Computed values

| Compound | Symmetry | Case | Theory | Remark | Electronic density of states near the Fermi level (within about 0.4 eV) [states/eV per atom] |
|---|---|---|---|---|---|
| hexagonal GaTi₂ | No. 194 | germanium at the gallium position, 1 in 12 | DFT (LDA) | - | 0.995 |
| hexagonal Al₃InC₃ | No. 187 | tin at the aluminum position (4-fold site), 8.33% Sn | DFT (LDA) | - | 0.221 |
| hexagonal WTaSe₄ | No. 187 | arsenic at the selenium position (next to 3 W), under +0.5% of biaxial strain in the (0001) plane, 6.25% As | DFT (LDA) | doubtful | 0.481 |
| trigonal RuHfP | No. 157 | - | DFT-PBEsol | - | 0.496 |
| orthorhombic GaAlLu₂B₈ | No. 38 | - | DFT (r2SCAN) | - | 0.121 |
| trigonal Pt₆SeS₅Te₆ | No. 157 | - | rev-vdW-DF2 | - | 0.390 |
| L21 SnFe₂Ti | - | - | DFT (r2SCAN) | - | 0.147 |
| monoclinic Pt₃PdGe₂Si₂ | No. 6 | - | DFT-PBEsol | - | 0.271 |
| cubic SnInK | No. 216 | neutral tin vacancy, 24-atom cell | DFT-PBE | - | 0.276 |
| hexagonal CuScSi | No. 189 | indium at the silicon position (next to 6 Cu and 3 Sc), 1 in 9 | DFT (LDA) | - | 0.309 |
| rhombohedral GeSi₇ | No. 146 | - | WC | - | 0.131 |
| monoclinic W₂NbTa | No. 10 | zirconium at the niobium position, 25% Zr | DFT (r2SCAN) | - | 0.784 |
| rock-salt YSe | Fm-3m | P substituting for Se, 12.5% P | DFT-PBEsol | - | 0.413 |
| tetragonal Al₄CuRu | No. 97 | - | DFT-PBEsol | - | 0.491 |
| rhombohedral ZrHfC₂ | No. 166 | neutral zirconium vacancy, 28-atom cell | DFT-PBE | - | 0.304 |
| TaNb2CN2 | P-6m2 | neutral C vacancy, under +1.5% of biaxial strain in the (0001) plane (on the ordered crystal's own axes), 24-atom cell | optB88-vdW | - | 0.345 |
| trigonal Ge₂Si₃C₃Sn₂ | No. 156 | - | DFT (LDA) | - | 0.082 |
| trigonal PtSSe | No. 156 | - | PBE+D3(BJ) | - | 0.197 |
| cubic Ti₄LiKO₈ | No. 216 | neutral oxygen vacancy (3-fold site), 28-atom cell | vdW-DF-C09 | - | 0.506 |
| CrB-type YbSi | - | neutral interstitial argon atom, 32-atom cell | DFT-PBEsol | doubtful: the average over energy may be far from the value at the Fermi level itself, and can even change the other way | 5.522 |
| tetragonal RhLaGe₃ | No. 107 | - | rSCAN | - | 0.319 |
| hexagonal CdNiTi | No. 189 | - | DFT (LDA) | - | 0.948 |
| orthorhombic CoMoTi | No. 46 | nickel at the cobalt position, 1 in 8 | DFT-PBEsol | - | 1.062 |
| trigonal WTaSSe₃ | No. 156 | iodine at the selenium position (site 2 of 3), 1 in 12 | PBE+D3(BJ) | - | 0.280 |